Calculated properties

1. alpha-tantalum, under 5 GPa pressure: PBE DOS within ~0.2 eV of E$_{F}$ 1.312 states/eV per atom, Fermi velocity averaged over the Fermi surface 6.078 10⁵ m/s, isotropically averaged Drude plasma energy 8.998 eV, product of resistivity and electron mean free path, averaged over directions 4.163 10⁻¹⁶ Ω m² [experimental value: Ta (Im-3m) at ambient pressure: plasma energy 6.2 eV]